First-principles data

Calculations on Sn4GaS8 in No. 216 with DFT (r2SCAN) yield a VRH Poisson's ratio of 0.366, a longitudinal sound speed in the polycrystalline material of 3.932 km s⁻¹, a transverse wave speed cT in a polycrystalline solid of 1.805 km s⁻¹ and a θD from the mean sound velocity of 210.9 K. Calculations on La4Ga3Sn in No. 25 with DFT (r2SCAN) yield a volume of 29 Å^3/atom. Calculations on C3BrN in No. 11 with DSH yield a calculated Eg^dir of 6.579 eV. Calculations on RuCo2NiRhAl5 in No. 38 with hybrid DFT (HSE06) yield a spin polarization near the Fermi level of 15.84 % and a largest atomic spin magnetic moment of 1.244 Bohr magnetons.